First-principles data

Calculations on tetragonal sodium cobalt telluride NaCo2Te2 [I4/mmm] with r²SCAN yield a D_calc of 5.71 g/cc, an E_compound − E_competing phases of 163 meV atom⁻¹, an E_coh per atom of 3.26 eV/atom and a D(EF) of 0.30 per eV per atom. Calculations on KCaAs [P-6m2] with r²SCAN yield a D_calc of 2.34 g/cc and an E_coh per atom of 2.71 eV/atom. Calculations on patronite vanadium tetrasulphide with r2SCAN+D4 yield a D_calc of 2.79 g/cc and an E_compound − E_competing phases of -30 meV atom⁻¹. When VS4 (C2/c) is measured, the density is 2.834 g/cm³ (patronite, calculated from cell, X-ray). Calculations on orthorhombic intermetallic FePdCu [Imm2] with r²SCAN yield a D_calc of 9.64 g/cc, an E_compound − E_competing phases of 49 meV atom⁻¹, an E_coh per atom of 4.28 eV/atom and a D(EF) of 0.50 per eV per atom. With r2SCAN+rVV10, we obtain for trigonal rubidium gold sulfide RbAu3S2 [P-3m1] a D_calc of 7.77 g/cc, an E_compound − E_competing phases of -2 meV atom⁻¹ and an E_coh per atom of 3.54 eV/atom. With r2SCAN+rVV10, we obtain for hexagonal hydrogen [P63/mmc] a D_calc of 0.13 g/cc, an E_compound − E_competing phases of -3 meV atom⁻¹ and an E_coh per atom of 2.34 eV/atom. Experiment gives H2 (solid, P63/mmc) a density of 0.0871 g/cm³ (13.96 K, solid at melting point) and a cohesive energy of 2.25 eV per atom (heat of atomization at melting point). With r²SCAN, we obtain for rhombohedral Hf9B2C8 [R-3m] a D_calc of 12.45 g/cc, an E_compound − E_competing phases of 18 meV atom⁻¹, an E_coh per atom of 7.94 eV/atom and a D(EF) of 0.14 per eV per atom. With r2SCAN+U, we obtain for monoclinic lithium nickel titanium oxide Li3Ni3TiO8 [C2/m] a D_calc of 4.49 g/cc and an E_compound − E_competing phases of 39 meV atom⁻¹. Calculations on tetragonal sodium nickel molybdenum fluoride NaNiMoF6 [P42nm] with r2SCAN+U yield a D_calc of 4.21 g/cc and an E_compound − E_competing phases of 3 meV atom⁻¹. Calculations on FeCr3S6 [P-1] with r²SCAN yield a D_calc of 3.69 g/cc, an E_compound − E_competing phases of 25 meV atom⁻¹ and an E_coh per atom of 4.19 eV/atom. With PBE, we obtain for Heusler ScPd2Al [Fm-3m] a D_calc of 7.26 g/cc, an E_compound − E_competing phases of -40 meV atom⁻¹, an E_coh per atom of 4.68 eV/atom and a D(EF) of 0.50 per eV per atom. Calculations on monoclinic potassium iron selenide KFeSe2 [C2/c] with r²SCAN yield a D_calc of 3.73 g/cc, an E_compound − E_competing phases of -51 meV atom⁻¹ and an E_coh per atom of 3.57 eV/atom.